Computed values

r2SCAN+D3(BJ) gives In2Al5As6Sb (R3m) a volume of 24.9 Å³/atom.
PBEsol predicts that cubic ZnO2 (under biaxial strain of +0.5% in the (110) plane) has a lowest optical phonon at the zone centre (negative if imaginary) of 126.0 cm⁻¹, a mean electronic relative permittivity of 4.243 and a long-wavelength refractive index (mean over directions) of 2.060.
optB88-vdW predicts that TiMoSiGe3 (C2, #5) (under biaxial strain of -1.5% in the (010) plane) has a density of states within about 0.2 eV of the Fermi level of 0.391 states/eV per atom and a mean in-plane stress, positive in tension of -4.493 GPa.
HSE06 gives Zn4Cd2SeS5 (P1, #1) a mean distance from S to its 4 nearest neighbours of 2.424 Å.
HSE06 gives MoWNb (P3m1, #156) a volume of 16.2 Å³/atom.
rVV10 gives HfZr4Se10 (P-3m1) (+3% uniaxial strain along [11-20], other dimensions held) a lowest optical phonon at the zone centre (negative if imaginary) of 12.53 cm⁻¹.
SOGGA11 predicts that ordered In0.6Al0.4As0.4Sb0.6 (R3m, #160) (remark: without LO-TO splitting) has a highest zone-center phonon frequency of 327 cm-1.
PBEsol predicts that BeCd3STe3 (R3m) has a volume of 28.6 Å³/atom.
PBE0 predicts that RbYRuH6 (F-43m) has a calculated smallest direct gap of 4.337 eV.
rVV10 gives TiAs2O6F2 (P-3) a shear modulus (Hill average) of 21.57 GPa, a Young's modulus (Hill average) of 52.01 GPa, an elastic constant C11 of 83.96 GPa, an elastic constant C12 of 1.94 GPa and an elastic constant C13 of 18.42 GPa.
PBEsol gives CoNbSi (F-43m, #216) (+4.5% [111] uniaxial strain) a lowest optical phonon at the zone centre (negative if imaginary) of 263.3 cm⁻¹.
RPA@r2SCAN gives Ag2ScBO4 (I-4) a formation energy of -1.95 eV/atom.
r²SCAN gives Au3Mo2Mg (P4/mmm, #123) a resistivity times mean free path, ρλ (along c) of 26.08 10⁻¹⁶ Ω m².
r2SCAN+SOC gives Pt4SiP (R-3m, #166) (using the Rh4SiP cell parameters) a calculated band gap of 0.00 eV.
PBEsol gives Ta2Nb4CN2 (C2) a density of states within about 0.2 eV of the Fermi level of 0.322 states/eV per atom, a shear modulus (Hill average) of 149.1 GPa, a Young's modulus (Hill average) of 380.0 GPa, a Poisson's ratio (Hill average) of 0.274, a longitudinal speed of sound in a polycrystal of 6.684 km/s and a transverse speed of sound in a polycrystal of 3.728 km/s.
HSE06 gives TaHf3C4 (Cmmm, #65) a lowest optical phonon at the zone centre (negative if imaginary) of 117.3 cm⁻¹.